{"formula": "CdSn4Te5(100) slab", "sg": "No. 139", "case": "thickness t = 8.8 Å", "xc": "r2SCAN", "electron affinity χ [eV]": 3.99}
{"formula": "K2SnBr4(100) slab", "sg": "No. 12", "case": "thickness t = 12.4 Å", "xc": "optB88-vdW", "electron affinity χ [eV]": 3.59}
{"formula": "BaMgBiH(101) slab", "sg": "No. 129", "case": "thickness t = 8.4 Å", "xc": "LDA", "electron affinity χ [eV]": 3.53}
{"formula": "Hf3TiS4Se4", "case": "Te substituting for S (site 4 of 4) in a sheet, 1 in 12", "xc": "PBEsol", "electron affinity χ [eV]": 5.33}
{"formula": "BaAgBi(11-20) slab", "sg": "No. 194", "case": "thickness t = 4.9 Å", "xc": "HSEsol", "electron affinity χ [eV]": 2.70}
{"formula": "SrCaZnAs2(100) slab", "sg": "No. 36", "case": "thickness t = 8.5 Å", "xc": "PBEsol", "electron affinity χ [eV]": 3.17}
{"formula": "discandium trisulfide (Sc2S3)", "sg": "No. 164", "case": "two-dimensional crystal, number of layers: 1", "xc": "LDA", "electron affinity χ [eV]": 5.26}
{"formula": "CdZnS2(010) slab", "sg": "No. 26", "case": "thickness t = 6.9 Å", "xc": "HSE06", "electron affinity χ [eV]": 3.50}
{"formula": "barite-type TlO4Cl(100) slab", "case": "thickness t = 9.3 Å", "xc": "mTASK", "electron affinity χ [eV]": 0.48}
{"formula": "Ge2Si5C(010) slab", "sg": "No. 8", "case": "thickness t = 3.7 Å", "xc": "PBEsol", "electron affinity χ [eV]": 4.57}
{"formula": "Ra2ZrO4", "sg": "I4/mmm", "case": "(001) surface, 13.8 Å film", "xc": "PBEsol", "electron affinity χ [eV]": 0.87}
{"formula": "GdNiO3", "sg": "Pnma", "case": "(100) surface, 5.5 Å film", "xc": "HSE06", "electron affinity χ [eV]": 5.25}
{"formula": "BaCdAsF(100) slab", "sg": "No. 129", "case": "thickness t = 8.8 Å", "xc": "PBEsol", "electron affinity χ [eV]": 2.60}
{"formula": "In2GaAlTe4", "sg": "C2", "case": "(100) surface, 7.0 Å film", "xc": "WC", "electron affinity χ [eV]": 3.77}
{"formula": "Al4P2AsSb(11-20) slab", "sg": "No. 156", "case": "thickness t = 8.0 Å", "xc": "HSE06", "electron affinity χ [eV]": 3.71}
{"formula": "AlSiP3(100) slab", "sg": "No. 62", "case": "thickness t = 11.7 Å", "xc": "WC", "remark": "doubtful: the cells may differ in a second way, such as a distortion that only some of them made, so their differences needn't come from the stated change", "electron affinity χ [eV]": 4.88}